First-principles data

When CdTl2GeS4 in I-42m is calculated with LDA, the elastic constant C13 is 23.20 GPa, the elastic constant C33 is 103.3 GPa, the elastic constant C44 is 9.31 GPa, the Poisson's ratio (Hill average) is 0.344, the longitudinal speed of sound in a polycrystal is 2.981 km/s and the transverse speed of sound in a polycrystal is 1.452 km/s.

When AuNi5 in P4/mmm is calculated with PBEsol, the elastic constant C13 is 186.0 GPa, the elastic constant C33 is 240.0 GPa, the elastic constant C44 is 114.4 GPa, the largest spin moment on one atom is 0.665 μB, the Poisson's ratio (Hill average) is 0.337 and the longitudinal speed of sound in a polycrystal is 5.205 km/s.

We ran PBEsol on Al2Co in I4/mmm and found that its elastic constant C13 is 117.6 GPa, its elastic constant C33 is 209.7 GPa, its elastic constant C44 is 148.0 GPa and its Poisson's ratio (Hill average) is 0.295.

We ran BEEF-vdW on AuNb in P4/mmm and found that its elastic constant C13 is 145.3 GPa, its elastic constant C33 is 237.4 GPa, its elastic constant C44 is 109.0 GPa, its Poisson's ratio (Hill average) is 0.328, its longitudinal speed of sound in a polycrystal is 4.341 km/s and its transverse speed of sound in a polycrystal is 2.197 km/s.

When Sr2Co3Ge in R-3m is calculated with PBEsol, the elastic constant C13 is 53.91 GPa, the elastic constant C33 is 93.44 GPa, the elastic constant C44 is 17.90 GPa, the largest spin moment on one atom is 0.863 μB, the Poisson's ratio (Hill average) is 0.352 and the longitudinal speed of sound in a polycrystal is 4.033 km/s.

We ran PBEsol on Ca2TeF2 in I4/mmm and found that its elastic constant C13 is 34.29 GPa, its elastic constant C33 is 98.68 GPa, its elastic constant C44 is 24.23 GPa, its Poisson's ratio (Hill average) is 0.277, its longitudinal speed of sound in a polycrystal is 4.851 km/s and its transverse speed of sound in a polycrystal is 2.694 km/s.

We ran PBEsol on MgBa4Se5 in R-3m and found that its elastic constant C13 is 32.98 GPa, its elastic constant C33 is 66.60 GPa, its elastic constant C44 is 31.12 GPa, its Poisson's ratio (Hill average) is 0.299, its longitudinal speed of sound in a polycrystal is 3.722 km/s and its transverse speed of sound in a polycrystal is 1.994 km/s.

We ran PBEsol on TaRuCu2 in I4/mmm and found that its elastic constant C13 is 170.2 GPa, its elastic constant C33 is 284.5 GPa, its elastic constant C44 is 127.0 GPa, its Drude plasma energy (mean over directions) is 4.742 eV, its Drude plasma energy (in the basal plane) is 5.175 eV and its Drude plasma energy (along c) is 3.728 eV.

When GaZnAgSr in R3m is calculated with PBEsol, the elastic constant C13 is 20.41 GPa, the elastic constant C33 is 69.95 GPa, the elastic constant C44 is 13.48 GPa, the Poisson's ratio (Hill average) is 0.297, the longitudinal speed of sound in a polycrystal is 3.585 km/s and the transverse speed of sound in a polycrystal is 1.926 km/s.

We ran LDA on CuLi3Cl4 in R3m and found that its elastic constant C13 is 30.11 GPa, its elastic constant C33 is 51.80 GPa, its elastic constant C44 is 5.42 GPa, its Poisson's ratio (Hill average) is 0.415, its longitudinal speed of sound in a polycrystal is 4.420 km/s and its transverse speed of sound in a polycrystal is 1.687 km/s.

We ran optB88-vdW on PbCdLi2Br6 in R3 and found that its elastic constant C13 is 16.79 GPa, its elastic constant C33 is 34.74 GPa, its elastic constant C44 is 9.76 GPa, its Poisson's ratio (Hill average) is 0.330, its longitudinal speed of sound in a polycrystal is 2.793 km/s and its transverse speed of sound in a polycrystal is 1.407 km/s.

When Zn4MgTe5 in I-4m2 is calculated with PBEsol, the elastic constant C13 is 37.89 GPa, the elastic constant C33 is 66.41 GPa, the elastic constant C44 is 25.42 GPa, the Poisson's ratio (Hill average) is 0.312, the longitudinal speed of sound in a polycrystal is 3.736 km/s and the transverse speed of sound in a polycrystal is 1.954 km/s.

When IrCuK2H6 in P-3m1 is calculated with PBEsol+SOC, the elastic constant C13 is 0.37 GPa, the elastic constant C33 is 167.8 GPa, the elastic constant C44 is 2.67 GPa and the Poisson's ratio (Hill average) is 0.300.

When RuNa2Br6 in R-3 is calculated with rVV10, the elastic constant C13 is 13.15 GPa, the elastic constant C33 is 28.40 GPa, the elastic constant C44 is 9.52 GPa, the largest spin moment on one atom is 1.358 μB and the Poisson's ratio (Hill average) is 0.309.

When MoZrN2 in P-6m2 is calculated with PBEsol, the elastic constant C13 is 232.4 GPa, the elastic constant C33 is 432.8 GPa, the elastic constant C44 is 147.7 GPa, the Poisson's ratio (Hill average) is 0.305, the longitudinal speed of sound in a polycrystal is 7.633 km/s and the transverse speed of sound in a polycrystal is 4.041 km/s.

We ran PBEsol on HfScY in I4mm and found that its elastic constant C13 is 49.24 GPa, its elastic constant C33 is 82.66 GPa, its elastic constant C44 is 40.71 GPa, its Drude plasma energy (mean over directions) is 3.280 eV, its Drude plasma energy (in the basal plane) is 3.577 eV and its Drude plasma energy (along c) is 2.585 eV.